Computed values

Crystal  Space group  Case  Method  Remark  Result
bare Pt(111)  -  reaction Hf(NMe2)4 → C8H23HfN4* + H* (by C-H scission; Hf(NMe2)4 = tetrakis(dimethylamido)hafnium) at a full inhibitor layer of butanethiol (bound by BuSH → C4H9S* + ½ H2; 5.4 per nm²), 1.67 nm² cell  rev-vdW-DF2//r²SCAN+rVV10  not checked against measurements; a higher saddle may lie on the way; a surface atom is drawn up, over an unknown barrier; an unconfirmed saddle  TS energy relative to separated reactants 2.14 eV; Ea from the adsorbed state 2.66 eV; transition-state destabilization by the inhibitor (positive if raised), inhibited minus uninhibited surface at their respective best sites 4.90 eV
bulk ZnO  P63mc  etch reaction ZnO(s) + 2 HCl(g) + en(g) → ZnCl2(en)(g) + H2O(g) (en = ethylenediamine)  RPBE//r²SCAN+rVV10  only r2SCAN+rVV10 has a lab check's verdict  ΔE_rxn per atom removed (overall reaction) -1.95 eV
the aqueous conversion of [Zn(CH2N5)(OH)(H2O)2] (distorted tetrahedral, singlet, ligand bound by 1 ring N) to [Zn(CH3N5)(OH)2(H2O)] (tetrahedral, singlet, ligand bound by 1 ring N, protonated at ring N)  -  balanced by liquid water; ligand, in any protonation state: 5-aminotetrazolate  LC-ωPBE-D3(BJ)/SMD//B3LYP-D4 with no outer waters  not checked against measurements  standard ΔG at 25 °C 9.4 kJ/mol
TaN(100) (cubic, clean, distorted)  -  surface Ta atom (bonded to 5 N, and to Si of the adsorbate; 0.6 Å below the adsorbate-free surface's top heavy atom) beside reacted SiHCl3 (split into Cl2HSi (on Ta) and Cl (on Ta)), adsorbed at a surface density of 0.65 × 10¹⁴ per cm²  PBEsol ΔSCF on r²SCAN+rVV10 geometries  its lab check passed, but had no case like this; the thin slab distorts; the surface is metastable, as it has a lower form; the slab is probably too thin, so it may be 0.4 eV off; its calibration, in a metal, may not carry over; other products may be lower  Ta 4f7/2 XPS peak position on a Fermi-referenced binding-energy scale calibrated with one measured line 23.46 eV
V_O defect in the interface region of a-ZrO2 on a-Al2O3  -  mixed Al/Zr coordination (3 Al, 1 Zr), 2.0 Å inside a-Al2O3 from interface 2  TASK  one site in one model; shallow levels aren't counted; includes a wider rearrangement of the stack; a lower structure may be missing  thermodynamically stable charge state with EF at the valence band maximum of amorphous ZrO2 2 e; stable charge q with the Fermi energy at the amorphous ZrO2 conduction-band edge 0.00 e
SiH2CH3 adsorbed on tetragonal MoSi2(110) with mixed Mo/Si termination  -  -  rev-vdW-DF2  this method missed its lab check  E_form (ref. CH4(g), SiH4(g), H2(g)) -0.86 eV
NH3 adsorbed on hydroxylated monoclinic ZrO2(-111), with 2.3 terminal OH, 2.3 bridging OH and 2.3 H2O per nm²  -  undissociated, 0.75 molecules/nm²  r²SCAN+rVV10  -  slab deformation energy 0.20 eV; molecular deformation energy on adsorption 0.01 eV; adsorbate-surface interaction energy E_int at the adsorbed geometry -1.37 eV; nonlocal correlation contribution to the adsorption energy (dispersion) -0.16 eV; change in zero-point vibrational energy on adsorption 0.12 eV; highest-frequency harmonic mode of the adsorbate 3580 cm^-1
hexafluorobutadiene adsorbed on bare rutile TiO2(110)  -  undissociated, 0.87 molecules/nm²  r²SCAN+rVV10  the gap nearly closes, so it's sensitive to the cell and method  net QTAIM charge of the adsorbate 1.02 e; vacuum level shift ΔE_vac due to adsorption -0.04 eV
ScSi  Cmcm  Si vacancy  r²SCAN + transition-state theory with r²SCAN vibrations  this method missed its lab check on diffusion in compounds  log10(D_defect,c / cm² s⁻¹) at 300 °C -8.3
SrAuSi3  I4mm  r²SCAN geometry  r²SCAN+SOC + Boltzmann transport with a constant mean free path  the same calculation in r2SCAN missed its lab check; so anisotropic that a polycrystal's value can lie far from the mean  apparent carrier density 1/(e·abs(⟨RH⟩)) at 295 K 0.854 ×10²² cm⁻³; Hall-effect mobility at 295 K per nm of carrier mean free path 3.77 cm2/V·s
clean Al(111) surface after uptake of 3.6 I atoms/nm²  -  cell area 0.83 nm²  rev-vdW-DF2//r²SCAN+rVV10  r2SCAN+rVV10 missed its lab check on level shifts  electronic work function 4.76 eV; ΔWF vs. unmodified surface 0.52 eV
reaction MoOF4(g) + 2/9 (CH3)3CNH2(g) → Mo(s) + 7/9 CF2O(g) + 1/9 CO2(g) + 1/9 N2(g) + 22/9 HF(g)  -  -  rev-vdW-DF2  this method missed its lab check, putting depositions too far uphill  ZPE-uncorrected reaction energy (electronic energies only) 3.23 eV; ΔG at 200 °C with each gas at 1 bar 1.69 eV; ΔG at 300 °C with each gas at 1 bar 1.39 eV; ΔG at 400 °C with each gas at 1 bar 1.09 eV
an isolated pair of neutral Mg and In atoms  -  lowest electronic state found, spin-unrestricted  scalar-relativistic r²SCAN  -  number of spin-up minus spin-down electrons with the atoms 0.5 Å apart 1; number of spin-up minus spin-down electrons with the atoms 0.6 Å apart 1; number of spin-up minus spin-down electrons with the atoms 0.7 Å apart 1; number of spin-up minus spin-down electrons with the atoms 0.8 Å apart 1; number of spin-up minus spin-down electrons with the atoms 0.9 Å apart 3; number of spin-up minus spin-down electrons with the atoms 1 Å apart 3
gaseous GeBr3I  -  name: tribromoiodogermane  ωB97M-V//ωB97X-D3(BJ)  not checked against measurements; probably a little low, as the bonds to iodine come out too short  vertical electron affinity 1.42 eV; vertical electron detachment energy of the anion 3.35 eV
wurtzite Al0.83Sc0.17N with Gd on 8.33% of the cation sites  -  stress-free, one quasi-random Al36Sc8Gd4N48 cell, uniform polarization reversal through the layered hexagonal structure  HSE06 on r²SCAN+rVV10 geometries  not checked against measurements  switching barrier Eb 167.5 meV per formula unit
gas-phase dissociative ionization e⁻ + MgMe(OH) → Mg(OH) + CH3⁺ + 2 e⁻  -  -  ωB97M-V//ωB97X-D3(BJ)  not checked against measurements  thermochemical threshold at 0 K 12.58 eV